Computed values

crystal, system, method, remark, "infrared intensity I⊥ (per cell, field perpendicular to the surface plane) [km/mol]"
(101) surface of α-cristobalite SiO₂ with 4.9 Q³ silanols/nm², "band of the bend of OH bonded to Si (mixed with the Si-O stretch of OH bonded to Si; one mode per cell) at the reacting site before the step O-MoCl4* + SiH4 → O-MoHCl3* + SiH3Cl (earlier: MoCl5 binds at O-H and loses Cl as HCl), in-plane cell area of 1.6 nm²", PBEsol, not checked against measurements, 3.2
β-Si3N4(0001) with 6.0 NH2 and 6.0 NH per nm², "band of the twist of NH2 bonded to two Si (mixed with the Mo-N stretch of N bonded to Mo and Si; one mode per cell) at the reacting site before the step N-MoF5* + N2H4 → N-MoF4(NHNH2)* + HF (earlier: MoF6 binds at N-H and loses F as HF; one surface proton had also moved), 1.5 nm² cell", r²SCAN+rVV10, not checked against measurements, 38